Simulation summary

compound, case, functional, result
gaseous V(NtBu)I3⁻, "doublet, anion of: (tert-butylimido)triiodovanadium", ωB97X-D3(BJ), Hirshfeld charge on the V atom 0.18 e; Hirshfeld charge on the tert-butylimido ligand -0.23 e; Hirshfeld charge on each I atom -0.32 e; Hirshfeld spin population on the V atom 1.09; Hirshfeld spin population on the tert-butylimido ligand -0.19; Hirshfeld spin population on each I atom 0.03
gaseous V(vinyl)4, name: tetravinylvanadium, ωB97X-D3(BJ), Hirshfeld charge on the V atom 0.42 e; Hirshfeld charge on each vinyl ligand -0.11 e; Hirshfeld spin population on the V atom 1.01; Hirshfeld spin population on each vinyl ligand 0.00